With r2SCAN with HSE06 band edges, we obtain for the triiron silicide–6H-SiC(000-1) interface (remark: this method failed its lab check) an electron Schottky barrier of 0.81 eV and a hole Schottky barrier of 2.10 eV.
With r2SCAN with HSE06 band edges, we obtain for a crystalline W3Ir electrode on a-HfSiO4, with 7 interfacial O atoms per nm² (remark: a learned potential made the glass; doubtful) a hole Schottky barrier of 3.141 eV.
Calculations on lanthanum oxychloride (001) (P4/nmm) deposited on lithium sulfide (111) (Fm-3m) with r2SCAN+rVV10 yield a work of separation (WoS) of 0.23 J m-2, a shortest interatomic distance across the interface of 2.55 Å and an interface dipole Δ of -0.03 eV.
Calculations on chromium(111) (Im-3m) deposited on vanadium pentoxide (001) (P21/m) with r2SCAN+rVV10 yield a shortest interatomic distance across the interface of 1.88 Å and an interface dipole Δ of -3.50 eV.
Calculations on Pm-3m ErMg(110) on F-43m SiGe(110) with r2SCAN+rVV10 with HSE06 band edges (remark: this method failed a lab check: a barrier's change between two metals on one substrate; 4f levels left out) yield an electron Schottky barrier of 0.57 eV and a hole Schottky barrier of 0.44 eV.
Measurements on the interface of SiO2 with Si find a conduction band offset of 3.15 eV (SiO2's edge is the higher, 298 K, internal photoemission) and a valence band offset of 4.8 eV (Si's edge is the higher, amorphous SiO2 film). With r2SCAN with hybrid band edges, after melting in r2SCAN, we obtain for amorphous SiO2 on Si (remark: this method failed its lab check) an electron tunneling barrier of 3.492 eV and a hole tunneling barrier of 5.221 eV.
Calculations on the YPt2–silicon(001) interface with r2SCAN with HSE06 band edges (remark: this method failed its lab check) yield an electron Schottky barrier of 0.50 eV and a hole Schottky barrier of 0.62 eV.
Calculations on a crystalline Ti3WC4 electrode on a-Al2O3, with 2 interfacial O atoms per nm² with r2SCAN meta-GGA (remark: a learned potential made the glass; this method failed its lab check) yield an effective work function of the metal on the dielectric of 5.262 eV.
With r2SCAN meta-GGA, we obtain for ScCo on O-terminated diamond(110) an energy per unit interface area of -3.85 J m-2.
Experimentally, In on Al2O3 has a work of adhesion of 0.245 J/m² (liquid metal, at metal's melting point). Calculations on indium(101) deposited on corundum-type alumina(01−12) with r2SCAN+rVV10 (remark: this method failed a lab check: a work of adhesion's change between two substrates) yield an interfacial cleavage energy of 0.57 J m-2, a work of adhesion (capped at twice the metal surface energy) of 0.57 J m-2 and a Young contact angle θY of 84 deg.
With r2SCAN meta-GGA, we obtain for a CaNb electrode on a-HfSiO4 (remark: a learned potential made the glass) a work function of the separated electrode of 2.724 eV and a rigid work of separation of 2.600 J m-2.
Calculations on In0.6875Al0.3125As0.5625P0.4375/In0.625Al0.375As0.75P0.25, coherently strained to (001)-oriented InP with HSE06 with spin–orbit coupling yield a ΔEc (second layer relative to the first layer) of 0.005 eV, a ΔEv (first layer relative to the second layer) of -0.032 eV, a calculated band gap of the first layer of 1.395 eV and a calculated band gap of the second layer of 1.369 eV.
Calculations on LaNi2(111) (Fd-3m) deposited on neodymium(0001) (P63/mmc) with r2SCAN+rVV10 yield a work of separation (WoS) of 2.00 J m-2, a shortest interatomic distance across the interface of 2.79 Å and a work function difference (film minus the substrate) of -0.02 eV.
Calculations on monolayer antimonene on Td-MoTe2 with r2SCAN+rVV10 with HSE06 band edges (remark: this method failed a lab check: a barrier's change between two contacts, against spectra) yield an electron Schottky barrier of 1.32 eV and a hole Schottky barrier of 0.15 eV.
Calculations on titanium aluminide (101) deposited on nickel germanide (111) with r2SCAN+rVV10 yield an equilibrium interface separation deq of 2.02 Å.
With r2SCAN+rVV10, we obtain for barium peroxide (001) (I4/mmm) deposited on tantalum pentoxide (110) (C2/c) a work of separation (WoS) of 0.93 J m-2, a shortest interatomic distance across the interface of 2.04 Å and an interface dipole Δ of -1.61 eV.